{"compound": "Ti2Zn3Si", "space_group": "P2/m", "method": "DFT (r2SCAN)", "E_f [eV atom⁻¹]": -0.37}
{"compound": "MgB4", "space_group": "Pnma", "method": "AFQMC on cohesion (with the RPA's size correction)", "AFQMC cohesive energy [eV atom⁻¹]": 5.25, "ratio of the correlation contribution to the total cohesive energy [%]": 28}
{"compound": "LiMnCoSb", "space_group": "F-43m", "method": "DFT (r2SCAN)", "bulk elastic modulus [GPa]": 110}
{"compound": "FeScTaO5", "space_group": "P21/c", "method": "r2SCAN+U", "E_f [eV atom⁻¹]": -3.03}
{"compound": "Mn2CoIr", "space_group": "P4/mmm", "method": "DFT (r2SCAN)", "E_f [eV atom⁻¹]": -0.30}
{"compound": "LaCu2O4", "space_group": "C2/c", "method": "DFT (r2SCAN)", "calculated band gap [eV]": 0.40}
{"compound": "MgAl2Se4", "space_group": "P-42m", "method": "AFQMC on cohesion (with the RPA's size correction)", "AFQMC cohesive energy [eV atom⁻¹]": 3.73, "ratio of the correlation contribution to the total cohesive energy [%]": 36}
{"compound": "TaOsIr", "space_group": "Pnma", "method": "DFT (r2SCAN)", "volume [Å^3/atom]": 15.3}
{"compound": "Hf2Mo", "space_group": "Cmcm", "method": "the learned potential PET-MAD, at its own relaxed structure and not DFT's", "equilibrium volume predicted by a machine-learned interatomic potential [Å^3/atom]": 19.69, "MLIP formation energy (MLIP-relaxed structures) [eV atom⁻¹]": -0.065, "energy relative to competing phases from a machine-learning potential at its own optimized geometries [meV atom⁻¹]": 17}
{"compound": "TiRh3Bi12", "space_group": "R-3", "method": "r2SCAN+rVV10", "mass per unit volume [g/cm³]": 10.25, "formation energy with respect to competing phases [meV atom⁻¹]": 107, "cohesive energy E_c [eV atom⁻¹]": 3.40, "electronic DOS g(E_F) [per eV per atom]": 0.40}
{"compound": "Y2VTe5", "space_group": "R-3m", "method": "r2SCAN+rVV10", "E_f [eV atom⁻¹]": -1.09}
{"compound": "Li5MgMn2N3S", "space_group": "Pc", "method": "DFT (r2SCAN)", "volume [Å^3/atom]": 11.6}
{"compound": "LiAlH4", "space_group": "P21/c", "method": "r2SCANh", "average H2 desorption energy for complete release [eV per molecule]": 0.50, "theoretical gravimetric H2 release capacity [%]": 10.62}
{"compound": "Ti5Co8Ir2In5", "space_group": "I4/m", "method": "DFT (r2SCAN)", "largest atomic magnetic moment [μB]": 1.42, "volume magnetization μ_0M [T]": 0.00, "abs(P(E_F)) [%]": 0.00}
{"compound": "NiCr2ZrO6", "space_group": "P-1", "method": "r2SCAN+U", "volume [Å^3/atom]": 10.2}
{"compound": "MgAl2TiO6", "space_group": "R-3", "method": "r2SCAN+rVV10", "E_f [eV atom⁻¹]": -3.30}